Cu_Al at the Sb core of the 30° Shockley partial dislocation in AlSb (F-43m, cubic) (Burgers vector 1/6⟨112⟩, line along ⟨110⟩, glide plane (111), core structure: glide set, with its core atoms paired along the line, one defect per 17.5 Å of line) was studied in r2SCAN, where its distance from Cu to its nearest atom (at the core, charge -2) equals 2.57 Å, its Löwdin charge of Cu (at the core, charge -2) equals 0.65 e, its distance of its best site from the core's centre (charge -2) equals 2.1 Å and its excess Voronoi volume of its best site in the clean core (charge -2) equals 7.0 %.